crystal  case  functional  remark  thermochemical threshold energy at 0 K [eV]
dissociative electron attachment to gas-phase (SiF3)2O producing SiF3O⁻ and SiF3  parent molecule: hexafluorodisiloxane  r2SCAN-D4//ωB97X-D3(BJ)  not checked against measurements  1.87
gas-phase dissociative ionization e⁻ + InMe2(SiMe3) → InMe(SiMe3)⁺ + CH3 + 2 e⁻  -  r2SCAN-D4//ωB97X-D3(BJ)  not checked against measurements  7.81
gas-phase dissociative ionization e⁻ + TeHEt → TeEt + H⁺ + 2 e⁻  -  CCSD(T)//ωB97X-D3(BJ)  not checked against measurements  16.31
gas-phase dissociative ionization e⁻ + CF3CF=CHF → CF3CCHF⁺ (rearranged) + F + 2 e⁻  parent molecule: (Z)-1,2,3,3,3-pentafluoropropene  r2SCAN-D4//ωB97X-D3(BJ)  -  12.74